Calculated properties

clean Al(111), surface Al atom (bonded to 9 Al, and to Al of the adsorbate; level with the adsorbate-free surface's top heavy atom; one of 2 alike) beside the adsorbed product of the step AlMe2(OiPr) → AlMe(OiPr)* + Me*, coverage 0.91 per nm² by r2SCAN on r2SCAN+rVV10 geometries (remark: the product may have lower forms) → ground-state Bader charge of Al -0.07 e, Q_Bader of Al (final state, incl. core-hole charge) -1.66 e
bare (10-10) face of AlN, surface Al atom (bonded to 3 N, and to Cl of the adsorbate; 0.1 Å below the adsorbate-free surface's top heavy atom) beside intact adsorbed Cl2, coverage 1.08 per nm² by r2SCAN on r2SCAN+rVV10 geometries (remark: at best metastable, as a reacted form is lower) → ground-state Bader charge of Al 2.40 e, Q_Bader of Al (final state, incl. core-hole charge) 2.65 e